Calculated properties

At the r2SCAN meta-GGA level, radium nickel hydride (RaNiH$_{6}$) (R$\bar{3}$m) shows an in-plane (ab) electron effective mass of 0.52 m_e and a m$_{e}$*[001] of 0.51 m_e.

According to r2SCAN+rVV10, C$_{5}$H$_{16}$Cl$_{2}$O$_{9}$P$_{2}$Zn (P$\bar{1}$) has an E_above_hull of 146 meV atom⁻¹, a cohesive energy per atom of 4.12 eV per atom and a density of 2.02 g/cc.

According to r2SCAN meta-GGA, Sc$_{4}$AsTe$_{3}$ (Cmmm) has a reflectivity at 450 nm of 26 %, a reflectivity at 550 nm of 28 %, a reflectivity at 633 nm of 27 % and a reflectivity at 650 nm of 27 %.

According to r2SCAN meta-GGA, calcium nickel arsenide (CaNi$_{6}$As$_{4}$) (P$\bar{6}$m2) has a Ca 3d partial density of states at the Fermi level per eV per Ca atom of 0.21, a Ni 3d partial density of states at the Fermi level per eV per Ni atom of 0.59, an As 4s partial density of states at the Fermi level per eV per As atom of 0.048 and an As 4p partial density of states at the Fermi level per eV per As atom of 0.34.